Calculated properties

crystal & space group & functional & result \\
\hline
ScRhPdAl & F-43m & DFT (r2SCAN) & nearest neighbours (Rh–Al) 2.71 Å; nearest neighbours (Sc–Pd) 2.71 Å \\
Na2CrRh2Se6 & C2/m & DFT (r2SCAN) & nearest neighbours (Rh–Se) 2.50 Å; nearest neighbours (Cr–Se) 2.54 Å; nearest neighbours (Na–Se) 2.98 Å \\
Y$_3$AgIn$_2$ & P4/mmm, no. 123 & DFT (r2SCAN) & nearest neighbours (Y–Ag) 3.13 Å; nearest neighbours (Y–In) 3.26 Å \\
La$_3$SmN$_4$ & P2/c, no. 13 & DFT (r2SCAN) & nearest neighbours (Sm–N) 2.54 Å; nearest neighbours (La–N) 2.58 Å \\
CaAu$_2$Zn & Pnma, no. 62 & DFT (r2SCAN) & nearest neighbours (Au–Zn) 2.59 Å; nearest neighbours (Ca–Au) 3.04 Å \\
FeNiPt$_4$Ga$_2$ & P4/mmm, no. 123 & DFT (r2SCAN) & nearest neighbours (Ni–Pt) 2.64 Å; nearest neighbours (Pt–Ga) 2.64 Å; nearest neighbours (Fe–Pt) 2.65 Å \\
RbNaGeF$_6$ & P312, no. 149 & DFT (r2SCAN) & nearest neighbours (Ge–F) 1.81 Å; nearest neighbours (Na–F) 2.29 Å; nearest neighbours (Rb–F) 2.81 Å \\
BaMnF$_5$ & C2/c, no. 15 & r2SCAN+U & nearest neighbours (Mn–F) 1.83 Å; nearest neighbours (Ba–F) 2.69 Å \\
C16H14ClNO3S & P1 & r2SCAN+rVV10 & nearest neighbours (C–H) 1.08 Å; nearest neighbours (C–N) 1.30 Å; nearest neighbours (C–O) 1.35 Å; nearest neighbours (C–C) 1.38 Å; nearest neighbours (C–S) 1.73 Å; nearest neighbours (C–Cl) 1.74 Å \\
Ta2W3Mo4 & P-3m1 & DFT (r2SCAN) & nearest neighbours (Mo–Mo) 2.70 Å; nearest neighbours (W–Mo) 2.73 Å; nearest neighbours (Ta–Mo) 2.75 Å \\
trigonal F6 Rb1 Rh1 Tl1 & P312 & DFT (r2SCAN) & nearest neighbours (Rh–F) 1.94 Å; nearest neighbours (Tl–F) 2.59 Å; nearest neighbours (Rb–F) 2.83 Å \\
C$_{14}$H$_8$F$_{12}$FeP$_2$ & C2/c, no. 15 & r2SCAN+rVV10 & nearest neighbours (C–H) 1.08 Å; nearest neighbours (C–F) 1.34 Å; nearest neighbours (C–C) 1.42 Å; nearest neighbours (C–P) 1.79 Å; nearest neighbours (Fe–C) 2.02 Å \\